compound & case & method & spin density integrated over the atom's Voronoi cell [electrons] \\
\hline
3C-SiC & P–vacancy defect pair (P_{Si}–V_{Si}), 3C polytype, charge 0, spin 3/2, about Cs symmetry, nucleus: C with 3 Si at 1.83 to 1.84 Å, 3.38 Å from the atom with the most spin, mean of 2 alike & r²SCAN on HSE06 geometries & 0.656 \\